Simulation summary

r2SCAN gives yttrium fluoroselenide [#194] a calculated widest gap near the Fermi level of 2.231 eV and a calculated gap between filled and empty levels of 2.231 eV. r2SCAN gives KZnP [#194] a calculated widest gap near the Fermi level of 1.345 eV and a calculated gap between filled and empty levels of 1.345 eV.